Within optB88-vdW//r2SCAN+rVV10, the reaction [C5H9O2]* + MoCl5 → Cl* + [C5H9O2]MoCl4* at a full inhibitor layer of pivalic acid (bound by tBuCOOH → C5H9O2* + ½ H2; 3.9 per nm²), less one molecule per cell, on bare TiN(100) (1.78 nm² cell) (remark: not checked against measurements; from a constrained structure, not a true saddle; the adsorbed precursor is ionized, so this holds only at about one per cell) is found to have a surface reaction barrier starting from the adsorbed state of 2.81 eV.
The reaction H2S(g) → SH* + H* (dissociative adsorption) at two bonded surface atoms (bare Si and bare Si) on otherwise H-terminated Si(110) (surface cell area 1.25 nm²) was studied in HSE06-D3(BJ)//r2SCAN+rVV10 (remark: r2SCAN+rVV10 missed its lab check on barriers), where its barrier height referenced to the adsorbed state equals 0.20 eV, its E_TS − E(separated reactants) equals -0.77 eV and its activation energy for the back reaction equals 2.03 eV.
Within r2SCAN+rVV10, the reaction O-H* + ZrCp(NMe2)3 → O-Zr(C5H5)(NMe2)2* + HNMe2 (first ligand exchange) on alpha-cristobalite SiO2 (101) surface, single silanol coverage 4.9 /nm² (surface cell area 1.63 nm²) (remark: this method missed its lab check on barriers; a barrierless path may exist; a higher saddle may lie on the way; the saddle covers only a later part of the step) is found to have an activation barrier from the start of the path of 0.21 eV, an E_TS − E(separated reactants) of -1.15 eV, a reverse barrier from the adsorbed products of 0.35 eV and an overall kinetic barrier for reaction and desorption (largest cumulative climb between any state and a later one) of 0.21 eV.
The reaction aniline → C6H6N* + H* (by C-H scission) on clean (111) surface of platinum (1.07 nm² surface unit cell) was studied in r2SCAN+rVV10 (remark: this method missed its lab check on barriers; its electronic state is in doubt), where its surface reaction barrier starting from the adsorbed state equals 1.48 eV and its energy of the transition state with respect to the separated reactants equals -1.19 eV.